Computed values

Crystal, Space group, Theory, Remark, Formation energy referenced to the Cmmm phases of Fe5Ni7 and Pd5Ni7 [meV/atom]
FePd4Ni7, P2/m, DFT-HSE06, doubtful: it includes the strain energy of another functional's geometry, -24.93